Computed values

| crystal | space group | case | functional | remark | result |
|---|---|---|---|---|---|
| ThTe2 | P-62m | - | r²SCAN+rVV10 | - | total magnetic moment per atom 0.00 μB/atom |
| W3MoN6 | P21 | (001) surface | r²SCAN | - | vacuum work function 7.17 eV |
| CsHf2Te3Se | P21/m | - | LDA | - | bulk modulus 30 GPa |
| InPtZrLi | F-43m, No. 216 | - | HSE | - | calculated band-gap energy 1.44 eV |
| MnO | P4_2/mnm, No. 136 | (100) facet, on: cation | r²SCAN | - | adsorption energy of CO at a cation site -0.50 eV; adsorption energy of H2O at a cation site -0.92 eV; cation-site adsorption energy of CO relative to that of H2O 0.42 eV |
| Pd4Mg | I4/m, No. 87 | (001) facet | r²SCAN | - | E_surf 1.62 J/m^2 |
| ScClF2 | Cmcm | - | G0W0 from r²SCAN | - | calculated minimum direct gap minus fundamental gap from G0W0, excluding exciton binding 0.08 eV |
| ZrI3 | P63/mcm | - | r²SCAN+D3 | - | modulus of rigidity 11 GPa; modulus of elasticity 26 GPa |
| InTlCl2 | Amm2, No. 38 | - | r²SCAN+rVV10 | - | total magnetic moment per atom 0.00 μB/atom |
| Ni3Pr7 | P6_3mc, No. 186 | - | r²SCAN | 4f moments left out | total magnetic moment per atom 0.00 μB/atom |
| Au6Co3Mn11 | P4mm, No. 99 | - | r²SCAN | - | maximum local moment m_max 3.93 μ_B; magnetization 0.19 T; abs(P(E_F)) 40 %; energy by which FM order is favored over the best competing order -120 meV per magnetic atom |
| Zn5OS4 | P1, No. 1 | - | r²SCAN | - | cell volume per atom 18.2 Å^3/atom |
| NaBaScMoO6 | F-43m | (100) surface | r²SCAN | - | E_surf 1.02 J/m^2 |
| LaBi5O9 | Cm | - | r²SCAN+rVV10 | - | total magnetic moment per atom 0.00 μB/atom |
| Ca4Ga4Al2O12(O2) | Cm | - | HSE | - | total magnetic moment per atom 0.00 μB/atom |
| Na3SbO | Cmc2_1, No. 36 | - | G0W0 from r²SCAN, before the exciton | - | calculated E_g (G0W0, no excitonic correction) 2.00 eV |
| Pb3Pd5 | P2/c, No. 13 | - | r²SCAN | - | ΔH_f -0.28 eV per atom |
| MnNi3Al4 | P4/mmm | (104) surface | r²SCAN | - | vacuum work function 4.77 eV |
| SnNi6W | P-3m1, No. 164 | (0001) facet | r²SCAN | on (0001), next to Ni | ΔE‡_diss(H2*, r²SCAN) 0.00 eV; r2SCAN transition-state energy for H2 dissociation -0.13 eV; E_FS(H2 dissociation, adjacent fragments, r²SCAN) -1.15 eV |
| Sb4AsN35 | P1, No. 1 | no spin | r²SCAN+rVV10 | - | cell volume per atom 15.2 Å^3/atom |
| Au4Ta5C3 | P-3m1, No. 164 | - | r²SCAN | - | density 16.32 g/cm^3; decomposition energy (negative if stable) 23 meV/atom; cohesive energy E_c 6.81 eV per atom; density of states at the Fermi level 0.53 per eV per atom |
| Bi3O10N2 | P2, No. 3 | - | HSE | - | calculated band-gap energy 1.46 eV |
| Zn2Cd2PSe2Br | Pc, No. 7 | - | r²SCAN+rVV10 | - | density 5.08 g/cm^3; decomposition energy (negative if stable) 34 meV/atom; cohesive energy E_c 2.68 eV per atom |
| Ta2K4Se9 | P1, No. 1 | - | r²SCAN | - | ΔH_f -1.06 eV per atom |